Computed values

W3HfS8 (space group P-6m2), -1% biaxial strain in the (0001) plane | GFN1-xTB (tight binding) | E_strain 2.417 meV/atom | ⟨σ∥⟩ (tension positive) -2.183 GPa